Simulation summary

interstitial H near the HfO<sub>2</sub>/GaN(0001) interface, in a-HfO<sub>2</sub>, 4.6 Å from interface 2 with the N face (000-1) of GaN, relaxed with 1 O bond(s) at charge +1 and 3 Hf bond(s) at charge -1 / HSE06 hybrid DFT (remark: one site in one model; one charge is only metastable; the H stays a proton, with its electrons on the stack's own atoms; this method missed its lab check; includes rebonding) / optical (vertical) defect level for charge 0 → +1, referenced to the valence band edge of GaN: 2.31 eV / reorganisation energy released in charge state +1 after vertical charge transition from 0: 1.69 eV / mass-weighted displacement ΔQ between charge states +1 and 0: 13.2 amu^½ Å